carbon in Fd-3m, cubic, complex formed by substitutional boron and substitutional sulfur (B<sub>C</sub>–S<sub>C</sub>), q = +1; r2SCAN (remark: such values missed their lab check; one k-point can split like atoms by about 0.3 eV); initial-state C 1s binding-energy shift from the perfect crystal (mean over 3 atoms 1.9 Å from the defect's centre) -0.18 eV; initial-state C 1s binding-energy shift from the perfect crystal (mean over 3 atoms 2.2 Å from the defect's centre) 1.95 eV; initial-state C 1s binding-energy shift from the perfect crystal (mean over 5 atoms 2.6 Å from the defect's centre) 0.68 eV; initial-state C 1s binding-energy shift from the perfect crystal (mean over 2 atoms 2.7 Å from the defect's centre) 1.19 eV; initial-state C 1s binding-energy shift from the perfect crystal (mean over 3 atoms 3.1 Å from the defect's centre) 0.45 eV; initial-state C 1s binding-energy shift from the perfect crystal (mean over 3 atoms 3.3 Å from the defect's centre) 1.23 eV